Computed values

A Zn atom (bonded to 4 O; 3.42 Å from the defect) at an O vacancy (charge 0; the missing O was bonded to 1 In, 2 Ga and 1 Zn; nearest metals Ga at 1.7 Å, Zn at 1.8 Å, In at 2.4 Å, Ga at 2.5 Å and Ga at 3.4 Å) in low-density a-InGaZnO4 (ρ = 5.53 g/cm³) was studied in LAK on r²SCAN geometries (remark: such values missed their lab check; a learned potential made the glass), where its quadrupole coupling C_Q of ⁶⁷Zn equals 29.9 MHz.
An isolated 0.59 nm thick (001) slab of TaAs (tantalum arsenide) [No. 109] (4 atomic layers, unlike faces with the top one Ta-terminated, 300 K, current along the less conductive in-plane <100> axis) was studied in DFT (r2SCAN) (remark: not checked against measurements; magnetic here, unlike the bulk, perhaps spuriously), where its ballistic conductance per width equals 3.25 G₀/nm, its ballistic conductance per cross-sectional area equals 0.429 ×10¹⁵ S/m², its ratio to the bulk's ballistic conductance per area equals 10.5, its ratio to the bulk's conductivity (at the same constant relaxation time) equals 6.25 and its share of the ballistic conductance in the majority spin channel equals 60 %.
Within transition-state theory on optB88-vdW//r²SCAN+rVV10, the reaction BuCCH → C6H9* + H* (by C-H scission; BuCCH = 1-hexyne) on amorphous HfO2 surface with an OH density of 6.7 nm⁻² (1.19 nm² cell, gas at 10 Pa) (remark: r2SCAN+rVV10 missed its lab check on sticking probabilities; one patch of a glass that a learned potential made; with estimated vibrations) is found to have a log10 of the rate constant of the reaction from the adsorbed state in s⁻¹ (250 °C) of -0.3.
Within RPBE, substitutional As on Si sites at the (112)[1-10] symmetric tilt grain boundary of C11b-WSi2 (one solute atom per 0.82 nm²) (remark: not checked against measurements) is found to have a Rice-Wang change in the work of separation per solute atom (negative if embrittling) (solute at its most stable site on either fracture surface) of -1.15 eV.
Within r²SCAN+rVV10, an unsupported 6-cation-layer ZrO2 (010) slab cleaved from the monoclinic P21/c phase (with 2 H2O taken up on each face per 27 Å² cell) (remark: not checked against measurements; sensitive to the arrangement of H) is found to have a mean bond length of O bound to 3 cations (at the face with the higher vacuum level) of 2.12 Å, a mean Bader charge of O bound to 3 cations (at the face with the higher vacuum level) of -1.31 e, a mean bond length of OH bound to 1 cation (at the face with the higher vacuum level) of 2.12 Å, a mean Bader charge of OH bound to 1 cation (at the face with the higher vacuum level) of -0.70 e, a mean bond length of OH bound to 2 cations (at the face with the higher vacuum level) of 2.15 Å and a mean Bader charge of OH bound to 2 cations (at the face with the higher vacuum level) of -0.68 e.
the aqueous cleavage of the Si-O bond of Si(OSiH3)2(CH3)-OSiH3 (a cluster model of a low-k organosilicate) by water (3 further explicit waters, in pure water, associative path) was studied in ωB97M-V/SMD//B3LYP-D4 (remark: this method missed its lab check), where its electronic energy of the reactant complex relative to the separated reactants equals -25.1 kJ/mol, its electronic energy of the first transition state relative to the separated reactants (Si-O forms and 2 H transfers) equals 55.0 kJ/mol, its electronic energy of the first intermediate relative to the separated reactants (adduct) equals 46.1 kJ/mol, its electronic energy of the second transition state relative to the separated reactants (H transfer) equals 48.2 kJ/mol, its electronic energy of the second intermediate relative to the separated reactants (adduct) equals 37.7 kJ/mol and its electronic energy of the third transition state relative to the separated reactants (Si-O breaks and 3 H transfers) equals 58.6 kJ/mol.
Within ωB97M-V//ωB97X-D3(BJ), the gas-phase ligand exchange WCl5 + SiH(CH3)3 → WHCl4 + SiCl(CH3)3 (remark: not checked against measurements; strong spin-orbit coupling is left out) is found to have a reaction enthalpy at 298 K of -37.0 kJ/mol, a Gibbs energy of reaction at 100 °C and 1 bar of -44.5 kJ/mol, a Gibbs energy of reaction at 200 °C and 1 bar of -46.6 kJ/mol, a Gibbs energy of reaction at 300 °C and 1 bar of -48.7 kJ/mol and a Gibbs energy of reaction at 400 °C and 1 bar of -50.8 kJ/mol.
The reaction Ge2H6(g) → GeH3* + GeH3* (dissociative adsorption; GeH3 goes to the Si atom and GeH3 to the Ge atom) at two bonded surface atoms (bare Si and bare Ge) on otherwise H-covered Si(110) (1.25 nm² cell) was studied in HSE06-D3(BJ)//r²SCAN+rVV10 (remark: r2SCAN+rVV10 missed its lab check on barriers; other bonds change too; the product isn't quite the equation's), where its reverse barrier equals 0.98 eV.
the reaction AlH(CH3)2Br* + TiBr3* → Al(CH3)2Br* + TiHBr3* on Al-terminated Al3Ti(110) was studied in rev-vdW-DF2 (remark: this method puts whole depositions too far uphill; the program warned about an electronic state; an adsorbate has partly split), where its reaction energy (each species adsorbed separately) equals -0.24 eV.
Within DFT (r2SCAN), H in an interstitial position in Nb2N (niobium nitride) [No. 162] (another low site, H next to 6 Nb and 2 N, 2.17 Å from the nearest ideal Nb site) is found to have a vibrational energy ħω of H in the fixed host (lowest of three modes) of 92 meV, a vibrational energy ħω of H in the fixed host (middle of three modes) of 92 meV and a vibrational energy ħω of H in the fixed host (highest of three modes) of 143 meV.
Within LC-ωPBE-D3(BJ)/SMD//B3LYP-D4, hydrolytic cleavage of the silicon–germanium bond of the SiGe model compound SiH(GeH3)F-GeH3 by H2O in an aqueous medium (3 further explicit waters, in pure water, associative path) (remark: this method missed its lab check; the change with temperature is unreliable; ωB97M-V's barriers for Ge and SiGe are far above those from measured etch rates) is found to have a log10 of the Eyring rate per bond in s⁻¹ (80 °C, in pure water) of -1.5 and a log10 of the Eyring rate per bond in s⁻¹ (160 °C, in pure water) of -0.3.
A Cl atom (in Cl2Ti; bonded to Ti) of the adsorbed product of the step TiCl3* → TiCl2* + Cl* (earlier: TiCl4 dissociates at its bond to Cl) on adsorbate-free Ir (111) facet (coverage 0.98 per nm²) was studied in RPBE ΔSCF on r²SCAN+rVV10 geometries (remark: not checked against measurements; the product may have lower forms), where its core-level Cl 2p3/2 binding-energy shift (relative to Cl bonded to Ti in gaseous TiCl4, after adding the adsorbate-free surface's work function) equals -2.50 eV.
Within rev-vdW-DF2, Ru(CH2CHCHCH)(PhEt) adsorbed on Ru(10-11) (PhEt: ethylbenzene) is found to have a shortest bond from adsorbate Ru to surface Ru of 2.46 Å, a shortest bond from adsorbate C to surface Ru of 2.13 Å, a longest C-C bond length within the adsorbate of 1.53 Å, a longest Ru-C bond length within the adsorbate of 2.32 Å and a C-H bond length within the adsorbate of 1.14 Å.
an intermediate of the gas-phase ligand exchange Ru(dmpd)2 + AlH3 → RuH(dmpd) + AlH2(dmpd) (singlet, with both the old and the new bonds; dmpd: 2,4-dimethylpentadienyl) was studied in ωB97X-D3(BJ), where its Ru-C distance (bond that the reaction breaks) equals 2.15 Å, its Ru-C Mayer bond order (bond that the reaction breaks) equals 2.05, its Al-H distance (bond that the reaction breaks) equals 1.74 Å, its Al-H Mayer bond order (bond that the reaction breaks) equals 0.35, its Ru-H distance (bond that the reaction forms) equals 1.63 Å and its Ru-H Mayer bond order (bond that the reaction forms) equals 0.56.
Within DFT (r2SCAN), a-InGaZnO (In:Ga:Zn = 1:3:2) with one O atom replaced by F (charge +1, as a fluoride ion, with F bonded to Ga at 1.91 Å, Zn at 2.15 Å, In at 2.63 Å) (remark: a learned potential made the glass) is found to have a highest harmonic wavenumber of the defect's atoms, with the host held of 406 cm-1 and a Bader charge of that F of -0.80 e.
Within PBE0-D3(BJ) on r²SCAN+rVV10 geometries, the reaction Si-O + HF → Si-F + H-O of one molecule with one Si-O bond in Al2SiO5 (amorphous) (at one 1.61 Å bond picked for a low product, with the attacked Si bonded to 4 O, and the leaving O to 1 Si and 1 Al at an angle of 155° to the bond) (remark: a learned potential made the glass) is found to have a calculated gap of the cell at Γ (before the molecule comes) of 6.47 eV.
Mo on In's site in bixbyite In2O3 [Ia-3] (on the In site with 6 O neighbours at a mean 2.19 Å, net spin 1 μB at charge +2 and 2 μB at charge +1, in a metastable form at charge +2) was studied in DFT (r2SCAN) (remark: the host also self-traps holes; such energies were too low in their lab check), where its vertical emission energy if radiative (hole capture at charge +1) equals 0.81 eV.
Within ωB97M-V//ωB97X-D3(BJ), the gas-phase dissociation TeCl(SMe)⁺ → TeCl + SMe⁺ (remark: not checked against measurements) is found to have a dissociation energy at 0 K of 3.02 eV.
A surface O atom (bonded to H and Si, and to In of the adsorbate; donating an H bond to O; 0.2 Å below the adsorbate-free surface's top heavy atom) beside intact adsorbed InMe3 on α-quartz SiO2(0001) with a geminal silanol density of 9.7 nm⁻² (coverage 0.70 per nm²) was studied in HSE06 ΔSCF on r²SCAN+rVV10 geometries (remark: its lab check passed, but had no case like this), where its core-level O 1s binding energy (from the vacuum level of the adsorbate-free surface, calibrated to one measured line) equals 538.23 eV and its core-level O 1s binding-energy shift (relative to the substrate's own line) equals 0.25 eV.
Within PBEsol on rescaled r²SCAN geometries, an extra Cl atom in amorphous MoN (in one cell, at the highest saddle of the easiest endless path, with nearby atoms Mo 2.24, Mo 2.32, Mo 2.41, Mo 2.43, N 2.44, N 2.47, N 2.56 Å away, without zero-point energy) (remark: not checked against measurements; a site's energy may be too low, if the glass itself settled; a most stable site has a host atom moved to another place, and a lower one may have been missed; for H in metallic glasses such barriers are mostly above the measured ones; a learned potential made the glass) is found to have an activation energy of diffusion of 4.46 eV.
The reaction Ru(C6H6)(chd) → Ru(chd)* + C6H6* (Ru(C6H6)(chd) = (benzene)(1,3-cyclohexadiene)ruthenium) at a full inhibitor layer of acetylacetone (enol) (bound by Hacac → C5H7O2* + ½ H2; 3.4 per nm²) on bare TiN(100) (1.78 nm² cell, gas at 10 Pa) was studied in transition-state theory on optB88-vdW//r²SCAN+rVV10 (remark: not checked against measurements; a structure isn't fully relaxed; a surface atom is drawn up, over an unknown barrier; from a constrained structure, not a true saddle; its electronic state is in doubt; the final products' energy is unknown; with estimated vibrations), where its log10 of the net rate per site in s⁻¹, ignoring competing reactions (150 °C) equals -64.4, its log10 of the net rate per site in s⁻¹, ignoring competing reactions (250 °C) equals -52.3 and its log10 of the net rate per site in s⁻¹, ignoring competing reactions (350 °C) equals -44.1.
anatase-type TiO2 with Si occupying 1 of the Ti sites in 8 formula units ((101) film at +2% biaxial strain, space group Cm, the ideal anatase cell's axes, single domain at 0 K and fixed strain) was studied in r²SCAN+rVV10 with PBEsol's Born charges and ε∞ (remark: this method missed its lab check), where its permittivity between fields of ±1 MV/cm (normal to the film) equals 35.2, its polarization induced by 1 MV/cm (normal to the film, in the stiffer sense) equals 3.02 μC/cm² and its energy density stored at 1 MV/cm (normal to the film, in the stiffer sense) equals 1.51 J/cm³.
Within ωB97M-V/C-PCM//B3LYP-D4, the aqueous reaction H2O + Si(OH)(CH2SiH3)3 → SiH3(CH3) + Si(OH)2(CH2SiH3)2 (undissociated molecules at 1 mol/L in pure water, no explicit solvent) (remark: checked against only a few measurements) is found to have a Gibbs energy of reaction at 25 °C of -104.8 kJ/mol.
A Ga atom (bonded to 5 O; 3.67 Å from the defect) at an O vacancy holding two H (charge 0; as two H on metals; the missing O was bonded to 3 In and 1 Ga; nearest metals Ga at 1.9 Å, In at 2.2 Å, In at 2.3 Å, In at 2.5 Å and In at 3.4 Å) in a-InGaO (In:Ga = 2:1) was studied in LAK on r²SCAN geometries (remark: such values missed their lab check; a learned potential made the glass), where its quadrupole coupling C_Q of ⁷¹Ga equals 24.1 MHz.
Within LAK, A15 Mo3Ga (r2SCAN structure) is found to have a ballistic conductance per area (across the (001) plane) of 0.620 ×10¹⁵ S/m², a ballistic conductance per area (across the (110) plane) of 0.551 ×10¹⁵ S/m² and a ballistic conductance per area (across the (111) plane) of 0.554 ×10¹⁵ S/m².
a regular Si-O bond near the interface of Si4O5N2 on Si(001) (0.7 Å into the Si from interface 1, total charge 0, reaction: Si-O + H2 → Si-H + H-O) was studied in HISS (remark: one path at one site in one model; not checked against measurements), where its forward barrier equals 1.25 eV, its reverse barrier equals 1.53 eV and its reaction energy (final less initial state) equals -0.28 eV.
the asymmetric 47° grain boundary (1 -1 0)/(-1 -5 2) in θ-CuAl2 was studied in DFT-PBEsol (remark: not checked against measurements; sensitive to the k-points), where its grain boundary energy equals 0.51 J/m².
Within ωB97M-V//ωB97X-D3(BJ), bond cleavage in gaseous CrO2Cl(NH2)⁻ yielding CrOCl(NH2)⁻ and a neutral O atom (remark: not checked against measurements; unsure, as CCSD(T) disagrees; the double hybrid and the other functionals disagree) is found to have a dissociation energy at 0 K of 4.86 eV.
Within r²SCAN with HSE06 band edges, Ti at the Si position in α-Si3N4 (on the 6c site with 4 N neighbours at a mean 1.74 Å) (remark: less sure for a partly filled d or f shell; may be too deep; the carriers may be the host's own; a charge may not be stable; the host's gap may be too narrow; this method missed its lab check) is found to have a transition level above valence band (-1/-2) of 5.63 eV and a transition level below conduction band (-1/-2) of 0.50 eV.
P on a lattice site in Ta [No. 229] was studied in RPBE (remark: not checked against measurements), where its formation energy relative to that of P's most stable site equals 0.00 eV.
Within ωB97M-V//ωB97X-D3(BJ), gaseous TeH(SiH3) (name: hydrido(silyl)tellurium) is found to have a Si 3p share of the extra electron's orbital in the relaxed anion of 38 %, a Te 5p share of the extra electron's orbital in the relaxed anion of 37 %, a Si 3s share of the extra electron's orbital in the relaxed anion of 14 %, a H 1s share of the extra electron's orbital in the relaxed anion of 8 % and a root-mean-square radius of the extra electron's orbital in the relaxed anion of 2.5 Å.
Within DFT-PBEsol, rutile-phase TiO2 containing 2 Ga in place of Ti and 1 vacant O site per 16 formula units (lowest arrangement found, stress-free, space group Cm, the ideal rutile cell's axes a ≤ b) (remark: not checked against measurements; functionals disagree on how polar it is; the cell is polar, so this may be a frozen ferroelectric's response; undoped rutile TiO2 comes out much too soft; includes local shifts around the defects) is found to have an ionic polarization from formal charges of 9.5 μC/cm².